Computed values

With PBEsol ΔSCF on r2SCAN+rVV10 geometries, we obtain for a surface Ti atom (bonded to 3 O, and to 2 F and N of the adsorbate; 0.9 Å above the adsorbate-free surface's top heavy atom) beside reacted NF3 (split into F2N (on Ti) and F (on Ti)) on TiN(111) slab capped by a complete O plane in place of the next N plane, with one O–H bond per three capping O atoms (coverage 1.08 × 10¹⁴ cm⁻²) (remark: its lab check passed, but had no case like this; an idealized termination; other products may be lower) a Ti 2p3/2 core-level shift with respect to the substrate line of 1.25 eV.
With PBEsol ΔSCF on r2SCAN+rVV10 geometries, we obtain for a surface Ti atom (bonded to 8 Si, and to Cl of the adsorbate; 0.1 Å above the adsorbate-free surface's top heavy atom; one of 2 alike) beside reacted Cl2 (split into 2 × Cl (on Ti)) on bare C54-TiSi2(001) (coverage 0.64 per nm²) (remark: its lab check passed, but had no case like this; the thin slab distorts; the surface is metastable, as it has a lower form; other products may be lower) a Ti 2p3/2 core-level shift with respect to the substrate line of 0.87 eV.
Calculations on a surface Ti atom (bonded to 5 O and Cl; 2.5 Å below the surface's top heavy atom; one of 7 alike) of chlorinated rutile TiO2(110), with 2.6 terminal Cl and 2.6 bridging Cl per nm² with r2SCAN ΔSCF on r2SCAN+rVV10 geometries (remark: its lab check passed, but had no case like this; the substrate's Ti line converged slowly; less sure for a transition metal in a compound) yield a Ti 2p3/2 core-level shift with respect to the substrate line of -0.16 eV, an initial-state contribution to the Ti 2p3/2 core-level shift relative to the substrate peak of -0.27 eV and a final-state contribution to the Ti 2p3/2 core-level shift relative to the substrate peak of 0.11 eV.
With RPBE ΔSCF on r2SCAN+rVV10 geometries, we obtain for a Ti atom (bonded to 4 O) of gaseous tetraethoxotitanium (Ti(OEt)4) (isolated, in vacuum) (remark: less sure for a transition metal in a compound) a ΔEB(Ti 2p3/2) relative to Ti bound to 4 Cl in TiCl₄(g) of -2.43 eV.
With r2SCAN ΔSCF on r2SCAN+rVV10 geometries, we obtain for a Ti atom (in C9H21O3Ti; bonded to 3 O, and to 2 O of the surface) of the adsorbed product of the step O-H* + Ti(OiPr)4 → O-Ti(OiPr)3* + iPrOH on hydroxylated monoclinic HfO₂(-111) surface (2.3 terminal OH/nm², 2.3 bridging OH/nm²) (coverage 0.76 × 10¹⁴ cm⁻²) (remark: not checked against measurements; the product may have lower forms; less sure for a transition metal in a compound) a core-level Ti 2p3/2 binding-energy shift (relative to Ti bonded to 4 O in gaseous Ti(OiPr)4) of 0.16 eV, an initial-state part of the Ti 2p3/2 shift (relative to Ti bonded to 4 O in gaseous Ti(OiPr)4) of 1.26 eV and a final-state (screening) part of the Ti 2p3/2 shift (relative to Ti bonded to 4 O in gaseous Ti(OiPr)4) of -1.10 eV.
With PBEsol ΔSCF on r2SCAN+rVV10 geometries, we obtain for a Ti atom (in I2Ti; bonded to 2 I, and to 4 Ir of the surface) of reacted TiI4 (split into I2Ti (on Ir) and 2 × I (on Ir)) on bare Ir(111) slab (coverage 0.98 × 10¹⁴ cm⁻²) (remark: not checked against measurements; other products may be lower; less sure for a transition metal in a compound) a core-level Ti 2p3/2 binding-energy shift (relative to Ti bonded to 4 I in gaseous titanium tetraiodide, after adding the adsorbate-free surface's work function) of -2.83 eV.